r2SCAN with a full core hole run on amorphous InGaZnO4 cooled from the melt at 3 K/ps, O atom (neighbours Ga at 1.86 Å (which has 4 O), In at 2.06 Å (5 O), In at 2.20 Å (5 O)), sample from quench run 2, no defects, structurally rearranged to lower energy, line broadening of 1 eV, absolute energy scale set by the measured peak of ZnO (remark: such values missed their lab check; a learned potential made the glass) finished: oxygen K-edge photoabsorption onset (defined by σ reaching 0.25 Mb) = 531.78 eV, absorption-weighted mean photon energy ⟨E⟩ at the O K edge from 528 to 548 eV = 538.45 eV, O K-edge NEXAFS peak position (1st of 2) = 533.2 eV, O K-edge photoabsorption peak location (no. 2 of 2) = 536.7 eV